Calculated properties

Compound  Method  Hole barrier from the film into the substrate [eV]  Electron barrier from the substrate into the film [eV]
BaSnF₆(11-20) (R-3)/ZnPtF₆(12-32) (R-3) stack  r²SCAN+rVV10 with HSE06 band edges  -1.58  1.90
MoS₂(0001) (P6₃/mmc)/RhF₃(01-12) (R-3c) stack  r²SCAN+rVV10 with HSE06 band edges  1.95  0.193
F-43m VFeSb(110) on Fd-3m Ge(110), fit 2  r²SCAN+rVV10 with HSE06 band edges  -0.680  0.0942
Ge(110) (Fd-3m)/ZrMo₂O₈(001) (C2/c) stack  r²SCAN+rVV10 with HSE06 band edges  3.75  0.0865